First-principles data

Crystal	Space group	System	Theory	Electron-phonon coupling λ
As2Pa	P4/nmm	-	linear response in r2SCAN	0.31
Ni3RuSi2	P21/m	spin-orbit: if heavy	linear response in r2SCAN	0.33
La4Ge2I3	P-3m1	-	linear response in r2SCAN	0.25
Al4Ni2Sc3	P-6	-	linear response in r2SCAN	0.30
AgSe2	Pnnm	-	linear response in r2SCAN	0.55
AuCu4Th	F-43m	-	linear response in r2SCAN	0.34
ErTl	Pm-3m	-	linear response in r2SCAN	0.42
Ti2GeN	P63/mmc	-	linear response in r2SCAN	0.46
Ti8ON3	C2/m	-	linear response in r2SCAN	0.76
S4SiY5	I4/m	-	linear response in r2SCAN	0.35
β-brass (CuZn)	-	-	linear response in r2SCAN	0.30
Ni2PdZr2	Immm	spin-orbit: if heavy	linear response in r2SCAN	0.72